Simulation summary

formula & symmetry & theory & result \\
\hline
Y$_2$PSe & I4$_1$/amd, tetragonal & r2SCAN & ρλ figure of merit along the worst transport axis 25.4 ×10⁻¹⁶ Ω m² \\
Ni$_5$Sn$_7$ intermetallic & I4mm, tetragonal & r2SCAN & ρλ figure of merit along the worst transport axis 22.1 ×10⁻¹⁶ Ω m² \\
BaMgGa intermetallic & Pnma, orthorhombic & r2SCAN & ρλ figure of merit along the worst transport axis 28.6 ×10⁻¹⁶ Ω m² \\
Cu5Zn3 & Cmmm & r2SCAN & ρλ figure of merit along the worst transport axis 7.56 ×10⁻¹⁶ Ω m² \\
Y$_4$RuIr intermetallic & P2$_1$/c, monoclinic & r2SCAN & ρλ figure of merit along the worst transport axis 33.1 ×10⁻¹⁶ Ω m² \\
Mn$_2$AlSi (manganese aluminum silicide) & Pmmm, orthorhombic & r2SCAN & ρλ figure of merit along the worst transport axis 34.0 ×10⁻¹⁶ Ω m² \\
SrAu$_2$In$_2$ intermetallic & Pnma, orthorhombic & r2SCAN & ρλ figure of merit along the worst transport axis 28.7 ×10⁻¹⁶ Ω m² \\
Sr$_2$Zn$_3$Al$_5$ intermetallic & Ibam, orthorhombic & r2SCAN & ρλ figure of merit along the worst transport axis 16.8 ×10⁻¹⁶ Ω m² \\
Y$_3$Mn$_2$C$_6$ (yttrium manganese carbide) & P6$_3$/m, hexagonal & r2SCAN & ρλ figure of merit along the worst transport axis 36.7 ×10⁻¹⁶ Ω m²; current spin polarisation P -7 % \\
Ni5Te4 & I4/m & r2SCAN & ρλ figure of merit along the worst transport axis 19.4 ×10⁻¹⁶ Ω m² \\
Sc2Co3Si4 & Cmce & r2SCAN & ρλ figure of merit along the worst transport axis 25.3 ×10⁻¹⁶ Ω m² \\
ordered Ag$_7$In$_{0.5}$Al$_{0.5}$ & Amm2, orthorhombic & r2SCAN & ρλ figure of merit along the worst transport axis 12.8 ×10⁻¹⁶ Ω m² \\